Simulation summary

| formula | symmetry | system | theory | remark | density of states within about 0.4 eV of the Fermi energy [states/eV per atom] |
|---|---|---|---|---|---|
| Y$_{7}$Pt$_{2}$Se$_{2}$ | Imm2 | - | OFR2 | - | 0.810 |
| ZrPt$_{2}$Si$_{2}$ | Fmmm | - | DFT (LDA) | doubtful: the cells may differ in a second way, such as a distortion that only some of them made, so their differences needn't come from the stated change | 0.533 |
| LaZrN$_{2}$ | R-3m | Pb replacing Zr (PbZr), 1 in 7 | optB86b-vdW | - | 0.276 |
| Cu$_{2}$AlTeSe$_{2}$ | Cm | P replacing Te (PTe), 1 in 6 | DFT-r2SCAN | - | 0.568 |
| A15 Ta3Au | Pm-3n | Mo substituting for Ta, 1 in 24 | DFT-HSE06 | - | 0.860 |
| SrPtCuAl5 | Imm2 | - | DFT-PBEsol | - | 0.284 |
| Ni$_{2}$PTe$_{2}$ | P6$_{3}$/mmc | Pt replacing Ni (PtNi), 1 in 12 | HSE06+D3(BJ) | - | 0.406 |
| SrPdSb | P63/mmc | neutral Sr-on-Sb antisite, 24-atom cell | DFT-PBEsol | doubtful | 0.467 |
| Ti$_{5}$Al$_{2}$N$_{3}$ | R-3m | Hf replacing Ti (HfTi) (site 2 of 3), 1 in 20 | DFT-r2SCAN | - | 0.434 |
| Ba$_{3}$SrMg$_{4}$ | P4/mmm | neutral vacant Ba site (VBa) (14-fold site), 32-atom cell | DFT-PBEsol | - | 0.998 |
| HfZr$_{4}$Se$_{7}$Te$_{3}$ | P3m1 | - | r2SCAN+D3(BJ)-ATM | doubtful: the average over energy may be far from the value at the Fermi level itself, and can even change the other way | 0.196 |
| Ta$_{3}$S$_{2}$ | I4/mmm | W replacing Ta (WTa) (10-fold site), 1 in 15 | r2SCAN+rVV10 | - | 0.452 |